Simulation summary

TiSn2Se6 [P-3m1, #164], antimony on the tin site, substitution level 1/8 by optB88-vdW (remark: doubtful: the moment doesn't fit the electron count, so bands are partly filled on this k-mesh) -> total spin moment m_s of the cell 0.549 μB, largest local magnetic moment (spin contribution) 0.064 μB
In2CS [P3m1, #156], neutral indium-site vacancy (4-fold site), cell size N_atoms = 36 by r²SCAN (remark: doubtful: the moment doesn't fit the electron count, so bands are partly filled on this k-mesh) -> total spin moment m_s of the cell 1.222 μB, largest local magnetic moment (spin contribution) 0.662 μB
Pt2GeSi [Pmc21] by GGA-PBE -> volume 16.1 Å³ per atom
SnGe2SeTe2 [P3m1], S substituting for Se, 1 in 4 by LAK (remark: doubtful: it includes the strain energy of another functional's geometry) -> substitution energy -0.11 eV
(110)-oriented beta′-TiNi2Al surface, 6.3 Å thick film by r²SCAN -> WF 4.23 eV
KSbO3 [R-3], (11-20) surface, 8.2 Å film by GGA-PBEsol -> ionization energy 5.97 eV
ordered TiSi0.5Ge0.5 [Cmmm, #65], niobium on the titanium site, 12.5% Nb doping by GGA-PBEsol -> lattice parameter along the a axis 3.624 angstrom, lattice parameter b 4.403 angstrom, c 7.529 angstrom, ⟨d⟩ from the doped site to its 12 NNs 2.809 angstrom, change in average atomic volume 1.119 %
gold diantimonide [Pa-3, #205], gallium on the gold site, substitution level 1/8 by GGA-PBE -> DOS near E_F (about ±0.4 eV) 0.390 states/eV per atom